BaSi2 [P-3m1], on the lattice of CaSi2
functional: WC
density of states within about 0.2 eV of the Fermi energy: 0.343 states/eV per atom

Nb2W3C2N3 [Pm]
functional: DFT-LDA
density of states within about 0.2 eV of the Fermi energy: 0.178 states/eV per atom